First-principles data

Task: estimate the PET-OMat-S (machine-learned potential) result for orthorhombic Zr$_3$Pt$_4$Si$_4$ [Immm].
Answer: E$_f$ -1.0 eV per atom

Task: estimate the BEEF-vdW result for Ir$_{\mathrm{Co}}$ in tetragonal VCoPtPd [I$\bar{4}$m2] (1/8 substitution) (remark: doubtful).
Answer: near-Fermi-level density of states (DOS, window half-width ≈ 0.4 eV) 1.026 states/eV per atom, spin polarization near the Fermi level -43.99 %, net spin magnetic moment per cell 3.406 Bohr magnetons and max. atomic spin moment m$_s$ 1.439 Bohr magnetons

Task: estimate the SCAN result for monoclinic Zr$_4$Ta$_2$Si$_4$C [C2/m] (remark: doubtful: it includes the strain energy of another functional's geometry).
Answer: E$_f$ -0.5 eV per atom

Q: What does PBEsol+SOC give for the (100) tetragonal DyCu2Si2 surface [I4/mmm, No. 139] (3.9 Å film)?
A: The near-Fermi-level density of states (DOS, window half-width ≈ 0.2 eV) is 1.847 states/eV per atom, the max. atomic spin moment m$_s$ is 4.462 Bohr magnetons and the maximum on-site orbital magnetic moment (absolute value) is 3.360 Bohr magnetons.

Task: estimate the hybrid DFT (HSE06) result for monoclinic MoAl$_2$Cu$_3$ [C2] (remark: doubtful: a missing or small moment may come from starting with too little spin, or none).
Answer: E$_f$ 0.1 eV per atom

Task: estimate the PBEsol+DMFT result for monoclinic CoC$_4$N$_2$H$_8$O$_4$ [C2/m].
Answer: highest long-lived on-site d-electron moment in the paramagnetic (PM) phase 2.871 Bohr magnetons and maximum short-time (τ = 0) d-shell moment 2.896 Bohr magnetons

Q: What does DFT (r2SCAN) give for C$_{\mathrm{i}}^{0}$ in rhombohedral PdNi$_3$Ga$_3$Al [R3] (32-atom supercell)?
A: The largest host-atom relaxation distance is 0.336 Å.

Task: estimate the MS0 result for Bi$_{\mathrm{Te}}$ (next to 2 Ba and 2 La) in orthorhombic BaLa$_2$Te$_4$ [Cmcm] (1/16 substitution) (remark: doubtful: it includes the strain energy of another functional's geometry).
Answer: substitutional energy 2.7 eV